DFT results

Crystal; Symmetry; System; Theory; Remark; Surface energy [J/m²]
tetragonal Ba5Ca; P4/mmm; (1 0 1) surface, 13.7 Å film; DFT-HSE06; doubtful: it includes the strain energy of another functional's geometry; 0.35
TaPt2; I4/mmm; (001) surface, 12.6 Å film; PET-MAD-S 1.6 (machine-learned potential); -; 2.34
YbCu2Si2; I4/mmm; (100) surface, 3.9 Å film; SevenNet-l3i5 (machine-learned potential); -; 1.13
Ni4Au2Sn7; C2/m; (100) surface, 6.6 Å film; WC; doubtful: it includes the strain energy of another functional's geometry; 1.11
orthorhombic SiZnZr2; Amm2; (0 1 0) surface, 7.6 Å film; DFT-HSE06; doubtful: it includes the strain energy of another functional's geometry; 2.21
orthorhombic AuCaIn; Pnma; (1 0 0) surface, 14.6 Å film; WC; doubtful: it includes the strain energy of another functional's geometry; 1.07
tetragonal ordered Ba0.25Ca0.75Se; P4/mmm; (1 1 0) surface, 9.2 Å film; MACE-MPA-0 (machine-learned potential); -; 0.27
RaMnSbF; P4/nmm; (100) surface, 9.0 Å film; DFT-r2SCAN; "not the ground state; doubtful: it includes the strain energy of another functional's geometry"; 0.76
Zr6C3N2; C2/m; (110) surface, 4.7 Å film; DFT (LDA); doubtful: it includes the strain energy of another functional's geometry; 2.76
CoGaGe; F-43m; (110) surface, 11.8 Å film; DFT-r2SCAN; -; 1.31
monoclinic Ag8MgSn2; C2/m; (1 1 0) surface, 3.9 Å film; SevenNet-l3i5 (machine-learned potential); -; 0.73
rhombohedral Ge4PdPt2; R-3m; (11-20) surface, 7.9 Å film; MS-PBEl; doubtful: it includes the strain energy of another functional's geometry; 0.98
tetragonal GeHfTi; I4/mmm; (0 0 1) surface, 7.4 Å film; DFT-HSE06; doubtful: it includes the strain energy of another functional's geometry; 1.89
tetragonal Cu4Ga4Sr; I4/m; (1 0 0) surface, 8.3 Å film; DFT-HSE06; doubtful: it includes the strain energy of another functional's geometry; 0.95
tetragonal GePt8; I4/mmm; (1 0 0) surface, 8.3 Å film; r2SCAN+SOC; doubtful: it includes the strain energy of another functional's geometry; 1.60
orthorhombic BaGeNi; Pnma; (1 0 0) surface, 5.9 Å film; PET-MAD-S 1.6 (machine-learned potential); -; 0.58
monoclinic Ca2Nb2O7; C2/m; (1 1 0) surface, 5.5 Å film; MACE-MPA-0 (machine-learned potential); -; 0.65
HfWN; P3m1; (11-20) surface, 4.7 Å film; DFT-PBEsol; -; 2.54
rhombohedral Al2PtSr; R-3m; (11-20) surface, 4.3 Å film; PET-OMat-S (machine-learned potential); -; 0.87
Au8Cu; I4/mmm; (001) surface, 3.9 Å film; DFT-HSE06; doubtful: it includes the strain energy of another functional's geometry; 1.05
tetragonal BiMnO4; I4_1/amd; (1 1 0) surface, 10.2 Å film; SevenNet-0 (machine-learned potential); -; 0.34
orthorhombic Ge2PdPt5Si; Amm2; (0 1 0) surface, 17.1 Å film; DFT-PBEsol; -; 1.51
tetragonal ordered Sr0.8Ca0.2S; I4/mmm; (1 0 0) surface, 8.4 Å film; DFT-r2SCAN; -; 0.90
orthorhombic As2Sc3; Pnma; (0 1 0) surface, 7.7 Å film; DFT-PBEsol; -; 1.57